HSE06 predicts that monoclinic Na$_2$CrPuS$_4$ [P2/m, no. 10] has a calculated band gap of 0.84 eV.